DFT results

We ran r²SCAN on an interstitial Co atom in GaN (overall spin moment 3 μB when the defect charge is +2, 2 μB when it is +1) (remark: such energies were too low in their lab check) and found that its vertical emission energy for recombination of a conduction band electron with the defect in charge state +2 is 1.35 eV and its vertical valence-band-to-defect transition energy, initial charge +2 is 1.02 eV.
We ran LAK on r²SCAN geometries on a Ga atom (bonded to 4 O; to 5 O without the defect; 2.69 Å from the defect) at an O vacancy (charge +2; the missing O was bonded to 3 Ga; nearest metals Ga at 2.5 Å, Ga at 2.7 Å, Ga at 3.3 Å, Zn at 3.3 Å and Zn at 3.4 Å) in amorphous In-Ga-Zn-O (In:Ga:Zn = 1:2:1) (remark: such values missed their lab check; a learned potential made the glass; includes a lasting rearrangement of the glass) and found that its quadrupole interaction constant C_Q of the ⁷¹Ga nucleus is -13.5 MHz.